| formula | symmetry | system | functional | remark | result |
|---|---|---|---|---|---|
| reaction cyclo[CCCHCHCHCH]* → CHCHCHCHCC* on Mo/N-terminated β-Mo2N(001) | - | - | harmonic transition-state theory on rev-vdW-DF2 | this method missed its lab check on barriers | log10 k_fwd (s⁻¹) at 200 °C -0.8; log10 k_fwd (s⁻¹) at 300 °C 1.7; log10 k_fwd (s⁻¹) at 400 °C 3.4; log10(k_rev/s⁻¹) at 300 °C 4.2 |
| gas-phase dissociation TiCp(NH2)3⁺ (rearranged) → Ti(NH2)3⁺ + Cp | - | - | ωB97M-V//ωB97X-D3(BJ) | not checked against measurements | ΔE_diss(0 K) 2.01 eV |
| Pca2_1 HfO2 (111) slab in vacuum (5 cation layers) | - | polar axis c, with 1 × (O replaced by N on the positive face and H⁺ added on the negative face) per 45 Å² cell | r2SCAN+rVV10 | not checked against measurements | effective coordination number (ECoN) of cation layer 1 from the positive polar face 5.7; effective coordination number (ECoN) of cation layer 2 from the positive polar face 6.8; effective coordination number (ECoN) of cation layer 3 from the positive polar face 6.8; effective coordination number (ECoN) of cation layer 4 from the positive polar face 6.8; effective coordination number (ECoN) of cation layer 5 from the positive polar face 5.9 |
| Mn at the fcc Cu Σ9 (221)[1-10] symmetric tilt GB | - | one solute atom per 0.77 nm² | DFT-r2SCAN | only its sign was checked against measurements | ΔW_sep per solute atom (Rice-Wang), as-cleaved solute site, negative for embrittlement 0.01 eV; work of separation with solute minus that without, per area (solute not moved to another surface site after cleavage) 0.00 J/m^2 |
| excess oxygen atom in a-Ta4N5 | - | in one cell, at the highest saddle of the easiest endless path, with nearby atoms Ta 1.96, Ta 2.05, Ta 2.11, N 2.15 Å away, without zero-point energy | RPBE on rescaled r2SCAN geometries | not checked against measurements; a most stable site has a host atom moved to another place, and a lower one may have been missed; for H in metallic glasses such barriers are mostly above the measured ones; a learned potential made the glass | activation energy for diffusion 3.06 eV |
| gas-phase dissociation MgCp(SH) → Mg(SH) + Cp | - | - | PBE0-D3(BJ)//ωB97X-D3(BJ) | not checked against measurements | bond dissociation energy at 0 K 3.45 eV |
| amorphous Al2O3 with 7.2 OH per nm² | - | reaction PH3 → PH2* + H* (with the H going to the surface's O), 1.11 nm² cell | r2SCAN+rVV10 | one patch of a glass that a learned potential made; other bonds change too; the slab has a lower form | length of the new H-O bond in the product 0.98 Å; length of the new P-Al bond in the product 2.38 Å |
| amorphous SiO2 with 4.1 OH per nm² | - | band of the O-H stretch of OH bonded to Si (2 modes per cell) at the reacting site before the step O-H* + SiCl4 → O-SiCl3* + HCl, 1.5 nm² cell | r2SCAN+rVV10 | such values missed their lab check in r2SCAN+rVV10; one small patch, and a learned potential made the glass | harmonic vibrational frequency of the band's lowest mode 3831 cm⁻¹; ω_harm (highest mode of the band) 3861 cm⁻¹; harmonic wavenumber for polarization perpendicular to the surface 3859 cm⁻¹; harmonic vibrational wavenumber for polarisation in the surface plane 3835 cm⁻¹ |
| interstitial O in the coincidence interface between Ta-terminated WC-type TaN(0001) and Si-terminated CoSi2(111) | - | one solute atom per 0.86 nm², matched at 7:12 surface cells, rotated by 10.9°, TaN strained by -2.2% and -2.2% | DFT-r2SCAN | this method missed its lab check; an idealized interface, with no sites tried inside the TaN; the conductor would break within itself first | Rice-Wang embrittlement energy per solute atom, signed negative for embrittlers and positive for cohesion enhancers, solute ending up on the CoSi2 fracture surface 0.00 eV; areal change in work of separation caused by the solute (negative if embrittling), solute on the CoSi2 fracture surface 0.00 J/m^2 |
| P–K pair (neutral atoms, isolated) | - | lowest electronic state found, spin-unrestricted | scalar-relativistic r2SCAN | - | twice the total spin projection (2S_z) at 1 Å 0.00; twice the total spin projection (2S_z) at 1.1 Å 0.00; twice the total spin projection (2S_z) at 1.2 Å 0.00; twice the total spin projection (2S_z) at 1.3 Å 0.00; twice the total spin projection (2S_z) at 1.4 Å 0.00; twice the total spin projection (2S_z) at 1.5 Å 0.00 |
| bare (110) face of tungsten | - | reaction Ru(tmm)(CO)3 → Ru(tmm)(CO)2* + CO* (Ru(tmm)(CO)3 = tricarbonyl(trimethylenemethane)ruthenium) at a full inhibitor layer of (dimethylamino)trimethylsilane (bound by SiMe3(NMe2) → SiC5H14N* + ½ H2; 2.0 per nm²), 1.48 nm² cell, gas at 10 Pa | transition-state theory on r2SCAN+rVV10 | not checked against measurements; from a constrained structure, not a true saddle; the inhibitors move aside, over an unknown barrier; the rate leaves out the wait in a deeper state, so may be far too fast; the top may be a constrained point on the way into the layer; with estimated vibrations | log10 of the pre-exponential factor for the reaction from the adsorbed state in s⁻¹ at 250 °C 12.1; lg(k/s⁻¹) for the reaction starting from the adsorbed state, 250 °C -1.7 |
| one Re atom on free-standing monolayer 1H-MoS2 with two neighbouring S vacancies in the upper face | - | - | r2SCAN+rVV10 | this method missed its lab check; a second code binds it more weakly | energy at the top of the pass-through barrier, relative to the atom far from the sheet -1.76 eV |
| 4H-silicon carbide | - | interstitial O, 4H polytype, charge -2, no free-carrier scattering, 1e20 defects/cm³ | PBEsol (partly with r2SCAN force constants) + T-matrix and Boltzmann transport | the same calculation in r2SCAN missed its lab check on dopants that give free carriers; the defect's scattering is probably a little low | κ_lat perpendicular to c at 300 K 266 W m-1 K-1; lattice thermal conductivity along the c axis at 300 K 234 W m-1 K-1 |
| a-In–Ga–Zn–O with cation ratio In:Ga:Zn = 4:1:1 | - | In atom (bonded to 6 O at 2.09 to 2.25 Å), defect-free, quenched sample 1 | r2SCAN with semicore states | such values missed their lab check, which had only other elements; a learned potential made the glass | indium-115 quadrupolar coupling C_Q -166 MHz |
| the aqueous cleavage of the Ge-Cl bond of Ge(OH)3-Cl by acid hydrolysis with H3O⁺ | - | 3 further explicit waters, etchant at 1 mol/L, associative path | PBE0-D3(BJ)/SMD//B3LYP-D4 | this method missed its lab check; probably too high, as the hydronium must stay beside the bond | largest free energy barrier at 25 °C measured from the reactants or any preceding minimum 76.3 kJ mol⁻¹; log10 of the Eyring rate constant per bond (s⁻¹) at 25 °C and 1 M etchant -0.6 |
| precomplex for the vapor-phase conversion of HfI4 and Si(OCH3)(OSiH3)3 into Hf(OSi(OSiH3)3)I3 and CH3I | - | singlet; second reactant: a molecular model of a methoxy group; surface modeled: silica | r2SCAN-D4//ωB97X-D3(BJ) | not checked against measurements | ΔH_298 with respect to the isolated reactants -71.1 kJ mol⁻¹ |
| OH-terminated a-InGaZnO4 with 6.9 HF/nm² adsorbed (rearranged structure) | - | removal of one surface atom as H2O(g), 1.16 nm² cell | HSE06//r2SCAN+rVV10 | not checked against measurements; a rebuilt layer, which a real surface needn't reach; an upper bound; one patch of a glass that a learned potential made | removal energy of the most easily removed site found, with surface species providing any ligands 0.83 eV |
| aqueous cleavage of the Sn-O bond of Sn(OH)3-OGa(OH)2(H2O) (a cluster model of an oxide of In, Ga, Zn or Sn, such as IGZO or ITO) by acid hydrolysis with H3O⁺ | - | 3 further explicit waters, etchant at 1 mol/L, hydrolysis | PBE0-D3(BJ)/SMD//B3LYP-D4 | this method missed its lab check; includes the metal's uptake of water; the metal may hold too few waters; forms with a further bridge, which can be much lower, were left out | Gibbs free energy of the reactant complex relative to the separated reactants at 25 °C -57.7 kJ mol⁻¹; Gibbs energy of the transition state relative to the separated reactants (Sn-O breaks and H transfer, 25 °C) -23.7 kJ/mol; G(product complex) − G(separated reactants) at 25 °C -50.8 kJ mol⁻¹ |
| the gas-phase dissociative ionization e⁻ + CH2FCl → CHFCl + H⁺ + 2 e⁻ | - | - | B2GP-PLYP-D3(BJ)//ωB97X-D3(BJ) | this method's mean absolute error is over its lab check's limit | E_th (thermochemical, 0 K) 17.68 eV |
| gas-phase DEA channel AlCl2(NH2) + e⁻ → AlCl2 + NH2⁻ | - | - | PBE0-D3(BJ)//ωB97X-D3(BJ) | not checked against measurements | E_th (thermochemical, 0 K) 3.83 eV |
| In2O3 (amorphous) | - | O atom (neighbours In at 2.08 Å (which has 5 O), In at 2.15 Å (5 O), In at 2.22 Å (5 O)), defect-free, quenched sample 3, 1 eV broadening, energy scale calibrated to ZnO's measured peak | LAK with a full core hole on r2SCAN geometries | not checked against measurements; a learned potential made the glass | peak absorption cross section at the oxygen K edge (1st peak out of 3) 1.04 Mb; oxygen K-edge photoabsorption cross section at peak 2 of 3 0.66 Mb; absolute height of the 3rd of 3 oxygen K-edge absorption peaks 0.42 Mb |
| a-InZnO (In:Zn = 1:1) | - | O atom (bonded to 3 In and 1 Zn; 3.18 Å from the defect) at interstitial H (charge -1; as a hydroxyl; nearest metals In at 2.3 Å, In at 2.7 Å, Zn at 2.8 Å, In at 2.8 Å and Zn at 3.0 Å) | DFT-r2SCAN | not checked against measurements; a learned potential made the glass; it may ionize in a larger cell; metals trap two of the electrons, and in HSE06 such forms are almost never as stable as charge +1; includes a lasting rearrangement of the glass; without the cell's charged background, about 0.2 eV higher per unit of positive charge; with the core hole its sign may differ | initial-state O 1s core-level binding energy shift relative to the O average in the defect-free film 0.08 eV; ΔE_B(O 1s, initial state) with respect to the same site in the defect-free cell 0.14 eV |
| the aqueous conversion of [Hf(C5H7O2)(OH)(H2O)4]²⁺ (pentagonal bipyramidal, singlet, ligand bound by 2 carbonyl O) to [Hf(C5H7O2)(OH)(H2O)5]²⁺ (dodecahedral, singlet, ligand bound by 2 carbonyl O) | - | balanced by liquid water; ligand, in any protonation state: acetylacetonate | ωB97M-V/SMD//B3LYP-D4 with no outer waters | not checked against measurements | ΔG° at 25 °C 11.7 kJ mol⁻¹ |
| AlN | P63mc | Sb on N's site at the inversion domain boundary of the type IDB* on (10-10), charge 0 | DFT-r2SCAN | - | Bader charge of Sb at the site nearest the fault plane -2.22 e; shortest interatomic distance from Sb at the site adjacent to the fault plane (closest site) 2.331 Å; QTAIM charge of Sb at a site remote from the fault -2.19 e; shortest bond length of Sb in the bulk-like region away from the fault 2.352 Å; V_rel (far from the fault) 24.3 Å³ |